DFT results

r²SCAN-D4//ωB97X-D3(BJ) run on RuBr2 + O⁺ + 2e⁻ channel in the electron ionization of gas-phase RuOBr2 (remark: not checked against measurements; a ground state's spin is unsure) finished: thermochemical threshold energy at 0 K = 18.35 eV
RPBE//r²SCAN+rVV10 run on rearranged amorphous SiO2 surface with free OH at an adsorbed HCl coverage of 2.8 nm⁻², surface area of 1.45 nm² per cell (remark: a rebuilt layer, which a real surface needn't reach; one patch of a glass that a learned potential made) finished: shift of the vacuum level from the unmodified surface (against the potential deep in the slab) = 0.44 eV
ωB97M-V//ωB97X-D3(BJ) run on the gas-phase protolysis Ir(C2H4)2Cp + HI → Ir(C2H4)2I + CpH finished: Eckart tunneling factor at the highest transition state (100 °C) = 1, Eckart tunneling factor at the highest transition state (200 °C) = 1, Eckart tunneling factor at the highest transition state (300 °C) = 1, Eckart tunneling factor at the highest transition state (400 °C) = 1
r²SCAN+rVV10 run on Si2H6 adsorbed on bare monoclinic HfO2(-111), coverage 0.76 per nm², intact (remark: at best metastable, as a reacted form is lower in r2SCAN+rVV10) finished: deformation energy of the surface = 0.98 eV, deformation energy of the adsorbate = 1.60 eV, interaction energy of the deformed adsorbate and surface = -3.71 eV, nonlocal dispersion term of the adsorption energy = -0.40 eV
transition-state theory with Eckart tunneling on ωB97M-V//ωB97X-D3(BJ) run on gas-phase reaction between SiH2I2 and CH3 yielding SiHI2 and CH4 by abstraction finished: log10 of the rate constant in cm³ molecule⁻¹ s⁻¹ (100 °C, high-pressure limit) = -14.8, log10 of the rate constant in cm³ molecule⁻¹ s⁻¹ (200 °C, high-pressure limit) = -14.3, log10 of the rate constant in cm³ molecule⁻¹ s⁻¹ (300 °C, high-pressure limit) = -13.9, log10 of the rate constant in cm³ molecule⁻¹ s⁻¹ (400 °C, high-pressure limit) = -13.6
r²SCAN run on non-crystalline In–Ga–Zn oxide with [In]:[Ga]:[Zn] = 3:1:2, In atom (bonded to 6 O; 3.79 Å from the defect) at an O vacancy holding one H (charge +1; as H on metal; the missing O was bonded to 1 In, 1 Ga and 2 Zn; nearest metals Zn at 2.0 Å, Zn at 2.0 Å, In at 2.5 Å, Ga at 2.9 Å and Ga at 3.2 Å) (remark: not checked against measurements; a learned potential made the glass; without the cell's charged background, about 0.2 eV higher per unit of positive charge; with the core hole its sign may differ) finished: initial-state In 1s binding-energy shift (relative to its element's mean in the defect-free film) = -0.18 eV, initial-state In 1s binding-energy shift (relative to the same atom without the defect) = -0.03 eV
LDA run on ZrO2:Er (Pca2₁, 12.5% cation-site substitution, 3.12% of O sites vacant for charge balance), σ = 0, Zr28Er4O62 SQS (one configuration), monodomain, direction 1 = longest axis, direction 3 = +P defined from the fluorite structure (remark: not checked against measurements; a more distorted form of the stress-free polar phase is lower) finished: elastic constant C11 = 348 GPa, elastic constant C22 = 374 GPa, elastic constant C33 = 383 GPa, elastic constant C23 = 141 GPa, elastic constant C13 = 134 GPa, elastic constant C12 = 160 GPa
r²SCAN on r²SCAN+rVV10 geometries run on OH-terminated anatase TiO2(001) (4.7 terminal OH nm⁻²), C atom (bonded to 3 H and C; 2.2 Å above the adsorbate-free surface's top heavy atom) of intact adsorbed iPrOH, at a coverage of 0.78/nm² (remark: the real surface's full reconstruction is left out) finished: Bader charge of C (ground state) = 0.00 e, Bader charge of C (with the core hole, counting its charge) = -1.11 e, adsorbate's gain of Bader electrons with the core hole (which overstates the charge transfer) = 0.09
PBE0-D3(BJ)/SMD//B3LYP-D4 with no outer waters run on aqueous conversion of [In(C2O4)(H2O)4]⁺ (octahedral, singlet, ligand bound by 2 carboxyl O) to [In(C2O4)(H2O)5]⁺ (capped trigonal prismatic, singlet, ligand bound by 2 carboxyl O), balanced by liquid water; ligand, in any protonation state: oxalate (remark: not checked against measurements) finished: standard Gibbs energy change at 25 °C = 15.0 kJ/mol
PBE0-D3(BJ)/SMD//B3LYP-D4 with 12 explicit outer waters run on acid dissociation [Ge(C3H2O4)(OH)3(H2O)]⁻ ⇌ [Ge(C3H2O4)(OH)4]²⁻ + H⁺ in aqueous solution, ligand, in any protonation state: malonate (remark: the same calculation in ωB97M-V/SMD missed its lab check; the method's mean absolute error on like measurements is 2.2 log units; a species often fell apart among outer waters) finished: pKa at 25 °C = 5.2
HSE06+rVV10 on r²SCAN+rVV10 geometries run on Pd single atom on defective free-standing 1H-WSe2 monolayer with a seven-atom vacancy (1 W + its 6 Se neighbours) (remark: not checked against measurements; the empty opening is metastable; leaving the opening costs more) finished: barrier to pass through the sheet from where it lands = 0.04 eV, barrier to pass through the sheet from its deepest site = 0.05 eV
ωB97X-D3(BJ) run on gaseous FeCpH, name: (cyclopentadienyl)hydridoiron finished: zero-point energy = 2.421 eV
non-spin-polarized r²SCAN+rVV10//rev-vdW-DF2 in VASP run on reaction CH3C(CH)CHC(CH2)CH2* + O* → CH3C(C)CHC(CH2)CH2* + OH* on the Ru(10-15) surface (remark: the same calculation in rev-vdW-DF2 missed its lab check; these minima needn't be the lowest) finished: forward barrier from the local minimum just before the transition state = 0.561 eV, reverse barrier from the local minimum just after the transition state = 0.956 eV
harmonic transition-state theory on rev-vdW-DF2 run on BHBr* → BBr* + H* on W(110) (remark: this method missed its lab check on barriers) finished: log10 of the forward rate constant in s⁻¹ (200 °C) = 10.4, log10 of the forward rate constant in s⁻¹ (300 °C) = 10.9, log10 of the forward rate constant in s⁻¹ (400 °C) = 11.2, log10 of the backward rate constant in s⁻¹ (300 °C, per site at unit coverages) = 9.4
r²SCAN ΔSCF on r²SCAN+rVV10 geometries run on adsorbate-free Rh (111) facet, O atom (bonded to H and C) of intact adsorbed EtCOOH, at a coverage of 1.01/nm² (remark: not checked against measurements) finished: core-level O 1s binding-energy shift (relative to O bonded to H and C in gaseous EtCOOH, after adding the adsorbate-free surface's work function) = -1.71 eV, initial-state part of the O 1s shift (relative to O bonded to H and C in gaseous EtCOOH, after adding the adsorbate-free surface's work function) = 1.27 eV, final-state (screening) part of the O 1s shift (relative to O bonded to H and C in gaseous EtCOOH, after adding the adsorbate-free surface's work function) = -2.98 eV
r²SCAN run on non-crystalline In–Ga–Zn oxide with [In]:[Ga]:[Zn] = 4:2:3, O atom (bonded to 3 In and 1 Ga; 3.85 Å from the defect) at an O vacancy holding two H (charge +2; as one H on metal and a hydroxyl; the missing O was bonded to 2 In and 2 Ga; nearest metals Ga at 1.8 Å, Ga at 2.2 Å, In at 2.4 Å, In at 2.5 Å and Zn at 3.5 Å) (remark: not checked against measurements; a learned potential made the glass; without the cell's charged background, about 0.2 eV higher per unit of positive charge; with the core hole its sign may differ) finished: initial-state O 1s binding-energy shift (relative to its element's mean in the defect-free film) = 0.49 eV, initial-state O 1s binding-energy shift (relative to the same atom without the defect) = 0.00 eV
r²SCAN with a full core hole run on non-crystalline In–Ga–Zn oxide with [In]:[Ga]:[Zn] = 5:1:6, O atom (of a hydroxyl; neighbours Zn at 2.12 Å (which has 4 O), Zn at 2.18 Å (4 O), In at 2.22 Å (5 O); H at 0.972 Å; 0.97 Å from the defect) at interstitial H (charge +1; as a hydroxyl; nearest metals Zn at 2.5 Å, Zn at 2.6 Å, In at 2.7 Å, In at 3.0 Å and Zn at 3.3 Å), broadened by 1 eV, energy scale aligned to the experimental peak of ZnO (remark: such values missed their lab check; a learned potential made the glass) finished: onset of the O K-edge absorption (where the cross-section reaches 0.25 Mb) = 533.35 eV, centroid of the O K-edge absorption (over 528 to 548 eV) = 539.16 eV, peak energy of the O K-edge absorption (1st of 2 peaks) = 535.2 eV, peak energy of the O K-edge absorption (2nd of 2 peaks) = 539.5 eV
HSE06 run on interstitial N in a stack of amorphous SiO2 between Ru(0001) electrodes with 1.1 more O per nm², 1.0 Å from the terminating plane of the electrode at interface 1, density per area 10.5×10¹³ cm⁻² (remark: one site in one model; run without spin; only its sign was checked against measurements) finished: shift of the electron barrier (positive if the effective work function rises) = 0.09 eV
r²SCAN on r²SCAN+rVV10 geometries run on bare RuAl(110), reacted SiH(NMe2)3 (split into C6H18N3Si (on Ru) and H (on Ru)), coverage 1.00 per nm² (remark: other products may be lower) finished: work function with the adsorbate = 3.69 eV
scalar-relativistic ωB97M-V run on Na + Cs system (two neutral atoms in free space), ΔE = E_pair − ΣE_atom, lowest electronic state identified (remark: not checked against measurements) finished: interaction energy (0.6 Å apart) = 684.2 eV, interaction energy (0.7 Å apart) = 424.3 eV, interaction energy (0.8 Å apart) = 263.4 eV, interaction energy (0.9 Å apart) = 166.7 eV, interaction energy (1 Å apart) = 109.4 eV, interaction energy (1.1 Å apart) = 74.81 eV
ωB97X-D3(BJ) run on gaseous SiH2BrI⁻, doublet, anion of: bromoiodosilane finished: Hirshfeld spin population on the Br atom = 0.17, Hirshfeld spin population on the I atom = 0.22
transition-state theory on optB88-vdW//r²SCAN+rVV10 (no better than guessing on published processes) run on clean C54 TiSi2(001) versus amorphous SiO2 with 4.1 OH groups per nm², initial uptake of tricarbonyl(trimethylenemethane)ruthenium after the inhibitor pyridine (100 Pa; a layer with a one-molecule gap in each cell wherever it stays), precursor partial pressure 10 Pa (remark: r2SCAN+rVV10 missed its lab check on sticking probabilities; first steps on ideal surfaces, not a film's selectivity; one patch of a glass that a learned potential made; the reference surface relaxed to a lower form; the slab has a lower form; this approach missed its lab check on selectivity; uptake on TiSi2(001) is rough) finished: log10 of the uptake rate on TiSi2(001) over that on SiO2 (150 °C) = -14.8
r²SCAN+rVV10 run on SF4 adsorbed on bare TiN(100), coverage 0.86 per nm², reacted: split into SF (on Ti) and 3 × F (on Ti), 3 S-F bonds opened finished: nonlocal dispersion term of the adsorption energy = -0.30 eV
r²SCAN+rVV10 run on SiH(NMe2)3 adsorbed on AlN(0001), with NH2 on three in four of the top Al atoms and NH3 on the rest, coverage 1.00 per nm², intact (remark: the slab has an unscreened polarization field) finished: net Bader charge on the adsorbate = 0.00 e, vacuum level shift on adsorption = -0.29 eV